First-principles data

We ran TM on Al1 Ga2 In1 Se6 (Cm, no. 8) (remark: doubtful: it includes the strain energy of another functional's geometry) and found that its formation enthalpy is -0.64 eV/atom.
When Ge3 Si2 Sn1 (Pm, no. 6) is calculated with PET-OMat-S (machine-learned potential), the formation enthalpy is 0.06 eV/atom.
When C6 Ta1 V5 (C2/m, no. 12) is calculated with PET-OMAD-S (machine-learned potential), the formation enthalpy is -0.54 eV/atom.
We ran LDA on Zr3Pt4Si4 (Immm) (remark: doubtful: it includes the strain energy of another functional's geometry) and found that its formation enthalpy is -1.09 eV/atom.